Calculated properties

At the LAK with a full core hole on r2SCAN geometries level, an O atom (neighbours Zn at 1.90 Å (which has 3 O), In at 2.10 Å (5 O), In at 2.10 Å (6 O)) in amorphous InGaZnO4 of low density (4.75 g/cm³) (defect-free, quenched sample 6, 1 eV broadening, energy scale calibrated to ZnO's measured peak) (remark: such values missed their lab check; a learned potential made the glass) shows an onset of the O K-edge absorption (where the cross-section reaches 0.25 Mb) of 531.38 eV, a centroid of the O K-edge absorption (over 528 to 548 eV) of 538.24 eV, a peak energy of the O K-edge absorption (1st of 3 peaks) of 532.8 eV, a peak energy of the O K-edge absorption (2nd of 3 peaks) of 539.3 eV and a peak energy of the O K-edge absorption (3rd of 3 peaks) of 543.7 eV.